Computed values

## LaHfGe3 in P63/mmc, (11-20) surface, 6.4 Å film
PBEsol results
surface formation energy: 1.39 J/m^2

## hexagonal CuGaLa in P-62m, hexagonal, (10-10) surface, thickness t = 6.1 Å
r2SCAN results
surface formation energy: 1.14 J/m^2

## Ti4Al in Imma, (100) surface, 8.8 Å film
r2SCAN results
surface formation energy: 2.07 J/m^2

## MgLaIrGe2 in I-4m2, (100) surface, 8.3 Å film
PBEsol results
surface formation energy: 1.31 J/m^2

## tetragonal Cu2Hf2Pd in P4/mbm, tetragonal, (100) surface, thickness t = 13.6 Å
PBEsol results
surface formation energy: 2.06 J/m^2

## Zn2GaPN4 in I-4, (100) surface, 4.5 Å film
r2SCAN results
surface formation energy: 2.50 J/m^2

## tetragonal SbTaTi in I4/mmm, tetragonal, (100) surface, thickness t = 8.0 Å
r2SCAN results
surface formation energy: 1.74 J/m^2

## tetragonal Rb4SSe in P4/mmm, tetragonal, (101) surface, thickness t = 18.0 Å
LDA results
remark: doubtful: it includes the strain energy of another functional's geometry
surface formation energy: 0.21 J/m^2

## orthorhombic GeRh5Sc6 in Immm, orthorhombic, (001) surface, thickness t = 13.7 Å
HSE06 results
remark: doubtful: it includes the strain energy of another functional's geometry
surface formation energy: 1.63 J/m^2

## tetragonal FeTaTi2 in P4/mmm, tetragonal, (110) surface, thickness t = 6.3 Å
r2SCAN results
surface formation energy: 2.37 J/m^2

## tetragonal Ru2SiW in P4/mmm, tetragonal, (110) surface, thickness t = 8.1 Å
HSEsol+SOC results
remark: doubtful: it includes the strain energy of another functional's geometry
surface formation energy: 3.05 J/m^2

## tetragonal At4Au2Zn in I-42m, tetragonal, (101) surface, thickness t = 11.4 Å
PBEsol results
surface formation energy: 0.09 J/m^2

## tetragonal indium bismuthide in P4/nmm, tetragonal, (100) surface, thickness t = 4.9 Å
r²SCAN+D3(BJ) results
remark: doubtful: it includes the strain energy of another functional's geometry
surface formation energy: 0.48 J/m^2

## Ti5Si in R32, (10-10) surface, 7.2 Å film
PBEsol results
surface formation energy: 2.21 J/m^2

## hexagonal CSi3 in P-6m2, hexagonal, (11-20) surface, thickness t = 6.8 Å
PET-OMat-S (machine-learned potential) results
surface formation energy: 0.52 J/m^2

## tetragonal CoIr2 in I4/mmm, tetragonal, (110) surface, thickness t = 9.4 Å
PBEsol results
surface formation energy: 3.25 J/m^2

## hexagonal MgSn5 in P-62m, hexagonal, (10-10) surface, thickness t = 4.9 Å
r2SCAN results
surface formation energy: 0.32 J/m^2

## rhombohedral iridium in R-3m, rhombohedral, (11-20) surface, thickness t = 10.8 Å
r2SCAN results
surface formation energy: 3.04 J/m^2

## tetragonal CHf2N in I4_1/amd, tetragonal, (001) surface, thickness t = 9.1 Å
HSE06 results
remark: doubtful: it includes the strain energy of another functional's geometry
surface formation energy: 1.69 J/m^2

## InBiO2 in R-3m, (11-20) surface, 8.4 Å film
LDA results
remark: doubtful: it includes the strain energy of another functional's geometry
surface formation energy: 1.03 J/m^2

## trigonal Be2CaP2 in P-3m1, trigonal, (11-20) surface, thickness t = 9.3 Å
r2SCAN results
surface formation energy: 0.81 J/m^2

## BaMgAsH in P3m1, (11-20) surface, 4.5 Å film
HSE06 results
surface formation energy: 0.70 J/m^2

## orthorhombic CoMoNbTi in Imm2, orthorhombic, (100) surface, thickness t = 11.1 Å
LDA results
remark: doubtful: it includes the strain energy of another functional's geometry
surface formation energy: 2.84 J/m^2

## MoPtPdNi in P4mm, (110) surface, 7.7 Å film
PET-OMat-S (machine-learned potential) results
surface formation energy: 2.12 J/m^2